HSE12s gives Hf2TlC in P63/mmc (-1.5% uniaxial strain along [0001]) a calculated band gap of 0.00 eV.
mBEEF predicts that PbSrPBr in R3m (+1.5% uniaxial strain along [1-100], other dimensions held) has a calculated band gap of 1.79 eV.